First-principles data

isolated neutral He–Ar atom pair, lowest electronic state found, relative to the separate atoms; scalar-relativistic MP2 (remark: the same calculation in r2SCAN missed its lab check on noble gases' repulsion below 80 eV); V(r = 1.2 Å) 10.86 eV; V(r = 1.3 Å) 7.827 eV; V(r = 1.4 Å) 5.573 eV; V(r = 1.5 Å) 3.928 eV; V(r = 1.6 Å) 2.745 eV; V(r = 1.8 Å) 1.311 eV
gaseous RhCp(PMe3), name: (cyclopentadienyl)(trimethylphosphine)rhodium; ωB97M-V//ωB97X-D3(BJ) (remark: a ground state's spin is unsure); ground-state 2S + 1 value 3
tetragonal perovskite lead titanate, hafnium substituting for titanium; HSE06; closest hafnium–oxygen distance, charge state 0 1.92 Å; Δr(Hf) from the lattice site, q = 0 0.04 Å
gaseous AsF2; ωB97M-V//PBE0-D3(BJ); spin multiplicity of the lowest-energy spin state 2